amorphous InGaZnO4 (a-InGaZnO4), O atom (bonded to 3 In and 1 Zn; 3.38 Å from the defect) at an O vacancy (charge 0; the missing O was bonded to 1 In, 2 Ga and 1 Zn; nearest metals Ga at 1.5 Å, Ga at 1.7 Å, Zn at 2.2 Å, In at 2.4 Å and Ga at 3.5 Å) by DFT (r2SCAN) (remark: not checked against measurements; a learned potential made the glass; with the core hole its sign may differ) → initial-state O 1s binding energy relative to the average for oxygen in the defect-free film 0.04 eV, O 1s binding energy shift without final-state effects, relative to the same atom in the absence of the defect 0.11 eV